{"compound": "V2ReRu intermetallic", "space_group": "#123", "method": "r²SCAN", "ε″ (interband, 0.5 eV)": 40, "ε″ (interband, 0.75 eV)": 57, "ε″ (interband, 1 eV)": 44, "ε″ (interband, 1.25 eV)": 37, "ε″ (interband, 1.5 eV)": 46, "ε″ (interband, 2 eV)": 33}